DFT results

| crystal | symmetry | functional | remark | result |
|---|---|---|---|---|
| β-Ti<sub>6</sub>Sn<sub>5</sub> | - | a learned potential, on slabs that it relaxed and DFT didn't | - | area-weighted surface energy of the Wulff shape (MLIP-relaxed slabs, no DFT relaxation) 1.59 J/m^2; relative area of the predominant {hkl} family on the equilibrium crystal shape (ECS), from MLIP-optimized slabs without DFT reoptimization 54 %; flatness of the Wulff polyhedron based on surface slabs relaxed only with a machine-learned force field 1.106; Wulff shape elongation (MLIP-relaxed slabs, no DFT relaxation) 1; equilibrium morphology sphericity (slabs optimised by ML potential, not by DFT) 0.95 |
| LuGaO3 | P63cm | r2SCAN | - | calculated minimum vertical gap between the valence and conduction bands 3.35 eV |
| Lu3In | P63/mmc | r2SCAN | - | mean atomic volume 26.4 Å³/atom |
| Sc<sub>6</sub>CoSb<sub>2</sub> | P-62m, #189 | r2SCAN+rVV10 | - | mean atomic volume 21.7 Å³/atom |
| Pt<sub>3</sub>Be<sub>2</sub> (0001) surface | P-3m1, #164 | RPBE | on (0001), with the saddle 0.99 eV below the gas | dissociative adsorption barrier of gas-phase O<sub>2</sub> (RPBE) 0.00 eV |
| Th<sub>2</sub>Au<sub>2</sub>Hg | P4/mbm, #127 | r2SCAN | - | mean atomic volume 25.4 Å³/atom |
| Ti<sub>2</sub>PtAl<sub>3</sub> | Cmmm, #65 | r2SCAN | - | mass density 6.69 g/cm³; energy above the convex hull of competing phases 41 meV/atom; E<sub>coh</sub> 5.02 eV per atom; DOS at the Fermi level 0.34 per eV per atom |
| ScTiAs (001) surface | I4/mmm, #139 | r2SCAN | - | surface energy per unit area 1.11 J/m^2 |